{"formula": "amorphous InGaZnO4", "case": "O atom (neighbours Ga at 1.85 Å (which has 4 O), In at 2.05 Å (5 O), Zn at 2.09 Å (5 O); 2.68 Å from the defect) at an O vacancy (charge +2; the missing O was bonded to 1 In, 1 Ga and 1 Zn; nearest metals Ga at 2.3 Å, In at 2.5 Å, Zn at 2.7 Å, Ga at 2.7 Å and Ga at 3.2 Å), 1 eV broadening, energy scale calibrated to ZnO's measured peak", "xc": "LAK with a full core hole on r2SCAN geometries", "remark": "not checked against measurements; a learned potential made the glass", "peak cross-section of the O K-edge absorption (1st of 4 peaks) [Mb]": 0.85, "peak cross-section of the O K-edge absorption (2nd of 4 peaks) [Mb]": 0.85, "peak cross-section of the O K-edge absorption (3rd of 4 peaks) [Mb]": 0.69, "peak cross-section of the O K-edge absorption (4th of 4 peaks) [Mb]": 0.47}
{"formula": "amorphous InGaZnO_x (In/Ga/Zn molar ratio 1/3/6)", "case": "O atom (neighbours Ga at 1.90 Å (which has 4 O), Zn at 1.96 Å (3 O), Zn at 2.03 Å (5 O), Zn at 2.07 Å (3 O); 2.93 Å from the defect) at an O vacancy (charge 0; the missing O was bonded to 1 Ga and 3 Zn; nearest metals Ga at 1.6 Å, Zn at 1.6 Å, Zn at 1.9 Å, Zn at 2.5 Å and Zn at 3.3 Å), convolved with a 1 eV broadening function, energies calibrated on the observed peak of ZnO", "xc": "LAK with a full core hole on r2SCAN geometries", "remark": "not checked against measurements; a learned potential made the glass", "peak cross-section of the O K-edge absorption (1st of 3 peaks) [Mb]": 1.13, "peak cross-section of the O K-edge absorption (2nd of 3 peaks) [Mb]": 0.97, "peak cross-section of the O K-edge absorption (3rd of 3 peaks) [Mb]": 0.57}
{"formula": "amorphous InGaZnO_x (In/Ga/Zn molar ratio 2/1/2)", "case": "O atom (neighbours Zn at 1.85 Å (which has 4 O), Zn at 1.90 Å (4 O), In at 2.11 Å (5 O)), undefected host, quenched structure no. 4, broadening width 1 eV, energies corrected to reproduce the experimental peak in ZnO", "xc": "r2SCAN with a full core hole", "remark": "not checked against measurements; a learned potential made the glass", "peak cross-section of the O K-edge absorption (1st of 3 peaks) [Mb]": 1.10, "peak cross-section of the O K-edge absorption (2nd of 3 peaks) [Mb]": 0.70, "peak cross-section of the O K-edge absorption (3rd of 3 peaks) [Mb]": 0.46}
{"formula": "a-In-Zn-O (cation ratio In:Zn = 1:1)", "case": "O atom (neighbours In at 2.07 Å (which has 5 O), In at 2.09 Å (5 O), Zn at 2.27 Å (5 O)), undefected host, quenched structure no. 3, broadening width 1 eV, energies corrected to reproduce the experimental peak in ZnO", "xc": "LAK with a full core hole on r2SCAN geometries", "remark": "not checked against measurements; a learned potential made the glass", "peak cross-section of the O K-edge absorption (1st of 4 peaks) [Mb]": 0.81, "peak cross-section of the O K-edge absorption (2nd of 4 peaks) [Mb]": 0.72, "peak cross-section of the O K-edge absorption (3rd of 4 peaks) [Mb]": 0.55, "peak cross-section of the O K-edge absorption (4th of 4 peaks) [Mb]": 0.46}
{"formula": "amorphous In-Ga oxide (In:Ga = 1:1)", "case": "O atom (of a hydroxyl; neighbours In at 2.17 Å (which has 5 O), In at 2.34 Å (6 O), In at 2.59 Å (7 O); H at 0.980 Å; 0.98 Å from the defect) at interstitial H (charge +1; as a hydroxyl; nearest metals In at 2.7 Å, In at 2.7 Å, In at 2.9 Å, Ga at 2.9 Å and In at 3.0 Å), 1 eV broadening, energy scale calibrated to ZnO's measured peak", "xc": "r2SCAN with a full core hole", "remark": "not checked against measurements; a learned potential made the glass", "peak cross-section of the O K-edge absorption (1st of 3 peaks) [Mb]": 0.70, "peak cross-section of the O K-edge absorption (2nd of 3 peaks) [Mb]": 1.35, "peak cross-section of the O K-edge absorption (3rd of 3 peaks) [Mb]": 1.18}
{"formula": "amorphous InGaZnO_x (In/Ga/Zn molar ratio 1/1/4)", "case": "O atom (neighbours Zn at 1.95 Å (which has 4 O), In at 2.09 Å (5 O), In at 2.15 Å (6 O), Zn at 2.31 Å (5 O)), undefected host, quenched structure no. 1, broadening width 1 eV, energies corrected to reproduce the experimental peak in ZnO", "xc": "LAK with a full core hole on r2SCAN geometries", "remark": "not checked against measurements; a learned potential made the glass", "peak cross-section of the O K-edge absorption (1st of 4 peaks) [Mb]": 0.94, "peak cross-section of the O K-edge absorption (2nd of 4 peaks) [Mb]": 0.92, "peak cross-section of the O K-edge absorption (3rd of 4 peaks) [Mb]": 0.35, "peak cross-section of the O K-edge absorption (4th of 4 peaks) [Mb]": 0.39}
{"formula": "amorphous InGaZnO_x (In/Ga/Zn molar ratio 3/1/1)", "case": "O atom (neighbours Ga at 1.89 Å (which has 5 O), In at 2.03 Å (4 O), In at 2.17 Å (5 O); 2.61 Å from the defect) at an O vacancy (charge +2; the missing O was bonded to 4 In; nearest metals In at 2.4 Å, Ga at 2.4 Å, In at 2.6 Å, In at 2.7 Å and In at 2.7 Å), convolved with a 1 eV broadening function, energies calibrated on the observed peak of ZnO", "xc": "r2SCAN with a full core hole", "remark": "not checked against measurements; a learned potential made the glass; the structure isn't a minimum in HSE06", "peak cross-section of the O K-edge absorption (1st of 4 peaks) [Mb]": 0.92, "peak cross-section of the O K-edge absorption (2nd of 4 peaks) [Mb]": 0.74, "peak cross-section of the O K-edge absorption (3rd of 4 peaks) [Mb]": 0.44, "peak cross-section of the O K-edge absorption (4th of 4 peaks) [Mb]": 0.43}
{"formula": "amorphous InGaZnO_x (In/Ga/Zn molar ratio 2/1/1)", "case": "O atom (of a hydroxyl; neighbours In at 2.17 Å (which has 6 O), In at 2.25 Å (6 O), In at 2.29 Å (6 O); H at 0.967 Å; 0.97 Å from the defect) at interstitial H (charge +1; as a hydroxyl; nearest metals In at 2.7 Å, In at 2.7 Å, In at 2.8 Å, In at 3.2 Å and Ga at 3.4 Å), convolved with a 1 eV broadening function, energies calibrated on the observed peak of ZnO", "xc": "r2SCAN with half a core hole", "remark": "not checked against measurements; a learned potential made the glass", "peak cross-section of the O K-edge absorption (1st of 2 peaks) [Mb]": 1.21, "peak cross-section of the O K-edge absorption (2nd of 2 peaks) [Mb]": 1.12}
{"formula": "glassy In2O3", "case": "O atom (of a hydroxyl; neighbours In at 2.23 Å (which has 6 O), In at 2.28 Å (6 O), In at 2.29 Å (6 O); H at 0.986 Å; 0.99 Å from the defect) at interstitial H (charge +1; as a hydroxyl; nearest metals In at 2.9 Å, In at 2.9 Å, In at 2.9 Å, In at 3.1 Å and In at 3.1 Å), convolved with a 1 eV broadening function, energies calibrated on the observed peak of ZnO", "xc": "r2SCAN with a full core hole", "remark": "not checked against measurements; a learned potential made the glass", "peak cross-section of the O K-edge absorption (1st of 2 peaks) [Mb]": 0.95, "peak cross-section of the O K-edge absorption (2nd of 2 peaks) [Mb]": 1.20}
{"formula": "amorphous InGaZnO_x (In/Ga/Zn molar ratio 1/2/1)", "case": "O atom (neighbours Ga at 1.92 Å (which has 5 O), Zn at 1.92 Å (4 O), Zn at 1.95 Å (4 O), In at 2.41 Å (6 O)), undefected host, quenched structure no. 4, broadening width 1 eV, energies corrected to reproduce the experimental peak in ZnO", "xc": "LAK with a full core hole on r2SCAN geometries", "remark": "not checked against measurements; a learned potential made the glass", "peak cross-section of the O K-edge absorption (1st of 4 peaks) [Mb]": 0.99, "peak cross-section of the O K-edge absorption (2nd of 4 peaks) [Mb]": 0.71, "peak cross-section of the O K-edge absorption (3rd of 4 peaks) [Mb]": 0.84, "peak cross-section of the O K-edge absorption (4th of 4 peaks) [Mb]": 0.40}